Calculated properties

| crystal | system | functional | remark | result |
|---|---|---|---|---|
| 6-atom Sb cluster on bare CoSi2(111), ending in a Si-Co-Si trilayer | putative global minimum, unreacted with the surface | RPBE | the same calculation in r2SCAN+rVV10 missed its lab check; a larger cell may hold a lower, longer shape | average adatom–adatom binding energy per atom of the cluster, isolated-adatom reference (positive = attractive) -0.55 eV; dissociation energy for loss of one atom as an isolated adatom -1.31 eV; E_b/n relative to isolated gas-phase atoms (positive = bound) 2.73 eV; binding energy relative to separate adsorbed clusters of 4 and 2 atoms (positive if bound) -1.78 eV; binding energy relative to separate adsorbed clusters of 3 and 3 atoms (positive if bound) -2.44 eV |
| 3-atom Au nanocluster on a bare rutile TiO2(110) support | putative global minimum, unreacted with the surface | rev-vdW-DF2 | the same calculation in r2SCAN+rVV10 missed its lab check; depends on the slab's thickness | average adatom–adatom binding energy per atom of the cluster, isolated-adatom reference (positive = attractive) 1.28 eV; dissociation energy for loss of one atom as an isolated adatom 1.33 eV; E_f/atom, referenced to the bulk metal 1.33 eV; E_b/n relative to isolated gas-phase atoms (positive = bound) 2.04 eV |
| 2-atom Fe cluster on α-cristobalite SiO2(101) at 4.9 F nm⁻² | putative global minimum, unreacted with the surface | DFT-PBEsol | the same calculation in r2SCAN+rVV10 missed its lab check; rests on an intact structure that is metastable against reacting with the surface; a cluster changed between flat and heaped in this method; the heaped form may be barely stable, or a saddle; the flat form isn't level | average adatom–adatom binding energy per atom of the cluster, isolated-adatom reference (positive = attractive) 1.73 eV; dissociation energy for loss of one atom as an isolated adatom 3.47 eV; E_f/atom, referenced to the bulk metal 3.83 eV; E_b/n relative to isolated gas-phase atoms (positive = bound) 1.83 eV |
| a 2-atom Nb cluster on monolayer WSe2 | lowest form found, unreacted with the surface | HSE06+D3(BJ)//r2SCAN+rVV10 | the same calculation in r2SCAN+rVV10 missed its lab check; the intact adatom is only metastable | average adatom–adatom binding energy per atom of the cluster, isolated-adatom reference (positive = attractive) 0.93 eV; dissociation energy for loss of one atom as an isolated adatom 1.86 eV |
| 5-atom Sn cluster on CH3-terminated Si(111), with one CH3 per top-layer Si atom | putative global minimum, unreacted with the surface | DFT-PBEsol | the same calculation in r2SCAN+rVV10 missed its lab check | average adatom–adatom binding energy per atom of the cluster, isolated-adatom reference (positive = attractive) 2.38 eV; dissociation energy for loss of one atom as an isolated adatom 3.15 eV; binding energy relative to separate adsorbed clusters of 3 and 2 atoms (positive if bound) 4.44 eV |
| Bi_2 adsorbed on 4H-SiC(0001) precovered with 1 ML of H (one atop each topmost Si) | putative global minimum, unreacted with the surface | DFT-PBEsol | the same calculation in r2SCAN+rVV10 missed its lab check; rests on an intact structure that is metastable against reacting with the surface | average adatom–adatom binding energy per atom of the cluster, isolated-adatom reference (positive = attractive) 1.50 eV; dissociation energy for loss of one atom as an isolated adatom 3.01 eV |
| 4-atom In nanocluster on the clean (10-10) face of wurtzite-type ZnO | putative global minimum, unreacted with the surface | rev-vdW-DF2 | the same calculation in r2SCAN+rVV10 missed its lab check | average adatom–adatom binding energy per atom of the cluster, isolated-adatom reference (positive = attractive) -0.15 eV; E_b/n relative to isolated gas-phase atoms (positive = bound) 2.26 eV; binding energy relative to separate adsorbed clusters of 2 and 2 atoms (positive if bound) 0.57 eV |
| Fe_3 cluster adsorbed on Mo(110) | putative global minimum, unreacted with the surface | RPBE | the same calculation in r2SCAN+rVV10 missed its lab check | average adatom–adatom binding energy per atom of the cluster, isolated-adatom reference (positive = attractive) 0.19 eV; dissociation energy for loss of one atom as an isolated adatom 0.32 eV; E_f/atom, referenced to the bulk metal 0.31 eV; E_b/n relative to isolated gas-phase atoms (positive = bound) 3.96 eV |